crystal; system; functional; remark; thermodynamic transition level ε(+3/+2) relative to the Ge valence band maximum [eV]; thermodynamic transition level ε(+3/+1) relative to the Ge valence band maximum [eV]; thermodynamic transition level ε(+2/+1) relative to the Ge valence band maximum [eV]; thermodynamic transition level ε(0/-1) relative to the Ge valence band maximum [eV]
V_O + H near the GeO2/Ge(001) interface; 0.4 angstroms inside the GeO2 (amorphous) from interface 1; DFT (r2SCAN); "one site in one model; one charge is only metastable; the passivant doesn't stay bonded at the defect; the same calculation in HSE06 missed its lab check"; -0.55; -1.07; -1.59; -0.04